Simulation summary

## AgTl3Na3Cl8 (C2/m)
r2SCAN+rVV10 results
E_f: -1.4 eV atom⁻¹

## InAu3Y4 (P4/mmm)
r2SCAN results
remark: metallic, and in good metals electrons carry most of the heat
bulk-to-shear modulus ratio: 2.61
longitudinal speed of sound: 3.72 km s⁻¹
shear wave velocity: 1.87 km s⁻¹
average speed of sound: 2.10 km s⁻¹
T_D: 217 K
minimal lattice thermal conductivity (k_min): 0.50 W/mK

## TcRbF6 (R-3m)
r2SCAN shifted to the HSE06 gap results
refractive index at 589 nm (E ⊥ c): 2.12
refractive index n in the crystallographic c direction at λ = 589 nm: 2.01

## Ag5SrBa12 (Immm)
r2SCAN results
net magnetization: 0.1 Bohr magnetons per atom

## hexagonal close-packed aluminum
r2SCAN results
E_f: 0.0 eV atom⁻¹

## CdHgRb2Br6 (C2/m)
r2SCAN+rVV10 results
4p orbital population per Rb atom (occupied states): 6.0
occupied Rb 4p band center relative to the valence band maximum: -9.47 eV
5d orbital population per Hg atom (occupied states): 10
occupied Hg 5d band center relative to the valence band maximum: -5.84 eV
4d orbital population per Cd atom (occupied states): 10
occupied Cd 4d band center relative to the valence band maximum: -7.48 eV

## CaCs2Te2 (Ibam)
r2SCAN+rVV10 results
density of states effective mass for electrons: 0.31 m₀
N_C (300 K): 4.4e+18 cm⁻³
energy separation to the next conduction band: 0.50 eV
effective mass (holes): 1.3 m₀
valence-band density-of-states effective mass: 1.4 m₀
valence-band effective DOS at room temperature: 4.2e+19 cm⁻³

## Os2NaRbO8 (C2/m)
r2SCAN results
net magnetization: 0.0 Bohr magnetons per atom